formula & symmetry & method & result \\
\hline
Na$_2$LaPaSe$_4$ & #10 & HSE06 & computed bandgap energy 0.0 eV \\
VCr$_2$Mn & #71 & r²SCAN & interband contribution to ε$_2$ at 0.5 eV 15; interband contribution to ε$_2$ at 0.75 eV 17; interband contribution to ε$_2$ at 1 eV 26; interband contribution to ε$_2$ at 1.25 eV 33; interband contribution to ε$_2$ at 1.5 eV 32; interband contribution to ε$_2$ at 2 eV 28 \\